Calculated properties

crystal	theory	result
Pm-3m ErMg(110) on Pnma Cr3C2(001)	r²SCAN+rVV10	separation work 3.40 J/m^2; smallest cross-interface atomic separation 2.45 Å; ΔΦ (ErMg relative to Cr3C2) -0.98 eV
P4/nmm SrTiN2(001) on P42/nmc ZrO2(001)	r²SCAN+rVV10	separation work 0.87 J/m^2; smallest cross-interface atomic separation 2.04 Å; interfacial dipole shift -1.60 eV